Crystal  Symmetry  System  Theory  Remark  Result
MgLuCu3Ag  R3m, No. 160  -  r2SCAN-L  -  N(E) within ~0.2 eV of E_F 0.490 states/eV per atom
TiN  R3m  -  DFT (LDA)  -  N(E) within ~0.2 eV of E_F 0.210 states/eV per atom; average Fermi velocity 2.715 10⁵ m/s
Cu2MnGeS2Te2  Fmm2, No. 42  -  DFT (PBEsol)  -  N(E) within ~0.2 eV of E_F 0.288 states/eV per atom; spin polarization ratio near the Fermi energy 14.49 %; maximum spin magnetic moment on a single atom 3.834 μB
Co3Ni  Pm-3m, No. 221  -  DFT (PBEsol)  -  N(E) within ~0.2 eV of E_F 1.088 states/eV per atom; average Fermi velocity 2.905 10⁵ m/s; spin polarization ratio near the Fermi energy -72.20 %; maximum spin magnetic moment on a single atom 1.648 μB
full-Heusler ZrNi2Sn  -  -  DFT (LDA)  -  N(E) within ~0.2 eV of E_F 0.584 states/eV per atom; average Fermi velocity 3.690 10⁵ m/s
TaPt3  Pm-3m, No. 221  -  DFT (PBEsol)  -  N(E) within ~0.2 eV of E_F 1.257 states/eV per atom; average Fermi velocity 2.572 10⁵ m/s; modulus of rigidity (Hill average) 81.49 GPa; polycrystalline Young's modulus (Hill) 223.5 GPa; C11 402.2 GPa; C12 233.9 GPa
WAu5  Cmmm, No. 65  with the lattice vectors of WIr5  DFT (PBEsol)  -  N(E) within ~0.2 eV of E_F 0.897 states/eV per atom
VW2CN2  C2  at 5 GPa  TASK  -  N(E) within ~0.2 eV of E_F 0.328 states/eV per atom
Hf4FeNi  P4/mmm, No. 123  with the lattice vectors of Ti4FeNi  DFT (LDA)  -  N(E) within ~0.2 eV of E_F 0.845 states/eV per atom
Ti2CoAl3  R-3m, No. 166  with the lattice vectors of Ti2AgAl3  PBEsol+SOC  -  N(E) within ~0.2 eV of E_F 1.178 states/eV per atom
LaScS2  R3m, No. 160  -  AM05  -  N(E) within ~0.2 eV of E_F 0.348 states/eV per atom
HfVNi2Ge4  P4mm, No. 99  -  r2SCAN+rVV10  doubtful: the cells may be in different spin or electronic states, so their differences needn't come from the stated change  N(E) within ~0.2 eV of E_F 0.441 states/eV per atom
TaNiSi  F-43m, No. 216  under biaxial strain of +2% in the (001) plane, other dimensions fixed  DFT (LDA)  -  N(E) within ~0.2 eV of E_F 0.764 states/eV per atom; average Fermi velocity 3.724 10⁵ m/s; strain energy E_s 16.17 meV atom⁻¹; average of the two in-plane principal stresses (tension taken as positive) 8.629 GPa
SbB4P3As2  R3m, No. 160  pressure: 6 GPa  DFT (r2SCAN)  -  N(E) within ~0.2 eV of E_F 0.100 states/eV per atom
Pd4AgGaP  P4/mmm, No. 123  -  DFT (r2SCAN)  -  N(E) within ~0.2 eV of E_F 0.403 states/eV per atom
LaMgAg2In2  P-3m1, No. 164  -  WC  -  N(E) within ~0.2 eV of E_F 0.616 states/eV per atom
Fe2Pd4CuPt  Cmmm, No. 65  pressure: 16 GPa  DFT (PBEsol)  -  N(E) within ~0.2 eV of E_F 0.677 states/eV per atom; spin polarization ratio near the Fermi energy -33.06 %; maximum spin magnetic moment on a single atom 3.144 μB
NbVW  P4/nmm  -  DFT (PBEsol)  -  N(E) within ~0.2 eV of E_F 1.080 states/eV per atom; modulus of rigidity (Hill average) 51.35 GPa; polycrystalline Young's modulus (Hill) 143.1 GPa; C11 345.1 GPa; C12 171.9 GPa; C13 163.4 GPa
CrB-type NbB  -  under biaxial strain of +4.5% in the (010) plane, other dimensions fixed  hybrid DFT (HSE06)  -  N(E) within ~0.2 eV of E_F 0.208 states/eV per atom; average Fermi velocity 5.770 10⁵ m/s; strain energy E_s 92.26 meV atom⁻¹; average of the two in-plane principal stresses (tension taken as positive) 26.30 GPa
Ba2Ge3Sn  Pmm2  -  DFT (PBEsol)  -  N(E) within ~0.2 eV of E_F 0.449 states/eV per atom; Drude plasma energy ħω_p averaged over directions 3.879 eV; orientationally averaged ρλ figure of merit 21.12 10⁻¹⁶ Ω m²
full-Heusler MnFe2Si  -  uniaxial strain ε = +1.5% along [001]  hybrid DFT (HSE06)  -  N(E) within ~0.2 eV of E_F 0.503 states/eV per atom; spin polarization ratio near the Fermi energy -47.14 %; maximum spin magnetic moment on a single atom 3.509 μB
tetragonal YSi2  -  -  hybrid DFT (HSE06)  -  N(E) within ~0.2 eV of E_F 0.287 states/eV per atom
CaAuSb  P6_3mc, No. 186  +2.4% strain along [1-100], no Poisson relaxation  optB86b-vdW  -  N(E) within ~0.2 eV of E_F 0.067 states/eV per atom
Ti3RuCd2  P4/mmm, No. 123  -  DFT (r2SCAN)  doubtful: the cells may be in different spin or electronic states, so their differences needn't come from the stated change  N(E) within ~0.2 eV of E_F 0.664 states/eV per atom